Calculated properties

We ran HSE06 ΔSCF on r2SCAN+rVV10 geometries on a surface Hf atom (bonded to 6 O; 2.1 Å below the adsorbate-free surface's top heavy atom) beside the adsorbed product of the step O-H* + (O)2Hf(NMe2)2* → (O)3Hf(NMe2)* + HNMe2 (earlier: Hf(NMe2)4 binds at O-H and loses NMe2 as HNMe2, then the grafted group loses NMe2 as HNMe2 to another O-H) on hydroxylated monoclinic HfO<sub>2</sub>(-111) surface (2.3 terminal OH/nm², 2.3 bridging OH/nm²) (surface concentration Γ = 0.76 nm⁻²) (remark: its lab check passed, but had no case like this; its calibration, in a metal, may not carry over; the product may have lower forms; less sure for a transition metal in a compound) and found that its Hf 4f7/2 core-level binding energy (CLBE, from the surface's pre-adsorption vacuum level, aligned to one measured peak) is 21.30 eV.